Task: estimate the HSE06 result for chlorine at the oxygen position (Cl_O) in bixbyite yttrium oxide (charge -1, spin 1, about C1 symmetry, nucleus: Y with 6 O at 2.23 to 2.36 Å, 5.45 Å from the atom with the most spin) (remark: hardly checked against measurements for such a metal; the orbital term is left out, and may be large; the isotropic part lacks core polarization).
Answer: isotropic ⁸⁹Y hyperfine coupling a -9.55 MHz and axial ⁸⁹Y hyperfine coupling b (A∥ = a + 2b) -1.32 MHz